Simulation summary

Crystal	Symmetry	Case	Functional	Formation energy [eV]
SrCuGa6	No. 123	neutral V_Ga defect (next to 5 Ga), 32-atom cell, from the pure elements	DFT (PBEsol)	1.02
CdZn7Se2Te6	Pmm2	neutral Te vacancy (site 3 of 4), 32-atom cell, from the pure elements	DFT (PBEsol)	2.70